Computed values

- Ca11In9Pd4 (No. 65): DFT (r2SCAN) Pd 4d orbital occupancy per atom 9.6, band center ε_4d − EF of occupied Pd states -2.77 eV, In 5s orbital occupancy per atom 1.5, band center ε_5s − EF of occupied In states -5.23 eV, In 5p orbital occupancy per atom 2.8, band center ε_5p − EF of occupied In states -1.58 eV
- BaSn2O2(OH)2 (P21/m): r2SCAN+rVV10 O 2p orbital occupancy per atom 5.1, DOS-weighted average of E − E_VBM over occupied O 2p states -3.57 eV, H 1s orbital occupancy per atom 0.3, DOS-weighted average of E − E_VBM over occupied H 1s states -6.89 eV
- TiPtZnAl (F-43m): DFT (r2SCAN) Ti 3d orbital occupancy per atom 3.1, band center ε_3d − EF of occupied Ti states -2.70 eV, Pt 5d orbital occupancy per atom 9.0, band center ε_5d − EF of occupied Pt states -4.68 eV, Zn 3d orbital occupancy per atom 9.9, band center ε_3d − EF of occupied Zn states -8.37 eV
- Au2Cs2Te4Ti (No. 21): r2SCAN+rVV10 Cs 5p orbital occupancy per atom 6.0, DOS-weighted average of E − E_VBM over occupied Cs 5p states -8.99 eV, Au 5d orbital occupancy per atom 9.8, DOS-weighted average of E − E_VBM over occupied Au 5d states -4.02 eV, Ti 3d orbital occupancy per atom 2.9, DOS-weighted average of E − E_VBM over occupied Ti 3d states -1.84 eV
- NiCoV4O12 (P1): r2SCAN+U O 2p orbital occupancy per atom 4.8, DOS-weighted average of E − E_VBM over occupied O 2p states -3.02 eV
- La3Pd4 (No. 63): DFT (r2SCAN) La 5d orbital occupancy per atom 2.1, band center ε_5d − EF of occupied La states -2.23 eV, La 4f orbital occupancy per atom 0.2, band center ε_4f − EF of occupied La states -2.37 eV, Pd 4d orbital occupancy per atom 9.2, band center ε_4d − EF of occupied Pd states -3.15 eV
- C2SeTe3Y6 (No. 12): DFT (r2SCAN) Y 4d orbital occupancy per atom 2.0, C 2p orbital occupancy per atom 3.4, band center ε_2p − EF of occupied C states -2.13 eV, Te 5s orbital occupancy per atom 1.6, band center ε_5s − EF of occupied Te states -12.02 eV, Te 5p orbital occupancy per atom 4.6
- Ba3Fe2InO8 (P-3m1): r2SCAN+U In 5p orbital occupancy per atom 0.7, DOS-weighted average of E − E_VBM over occupied In 5p states -4.12 eV, O 2p orbital occupancy per atom 5.2, DOS-weighted average of E − E_VBM over occupied O 2p states -2.29 eV
- H10N4NiO8S2 (No. 2): r2SCAN+U+rVV10 S 3p orbital occupancy per atom 1.2, DOS-weighted average of E − E_VBM over occupied S 3p states -6.38 eV, O 2p orbital occupancy per atom 4.9, DOS-weighted average of E − E_VBM over occupied O 2p states -3.18 eV
- Au2Ba2Ge (No. 12): DFT (r2SCAN) Ba 5p orbital occupancy per atom 6.0, band center ε_5p − EF of occupied Ba states -13.90 eV, Au 5d orbital occupancy per atom 9.8, band center ε_5d − EF of occupied Au states -4.47 eV, Ge 4s orbital occupancy per atom 1.7, band center ε_4s − EF of occupied Ge states -7.97 eV
- CaMg3Pd2 (No. 191): DFT (r2SCAN) Pd 4d orbital occupancy per atom 9.7, band center ε_4d − EF of occupied Pd states -3.10 eV
- BF5Sn (No. 9): r2SCAN+rVV10 Sn 5s orbital occupancy per atom 1.8, DOS-weighted average of E − E_VBM over occupied Sn 5s states -2.62 eV, Sn 5p orbital occupancy per atom 0.8, DOS-weighted average of E − E_VBM over occupied Sn 5p states -3.42 eV, B 2p orbital occupancy per atom 0.8, DOS-weighted average of E − E_VBM over occupied B 2p states -6.44 eV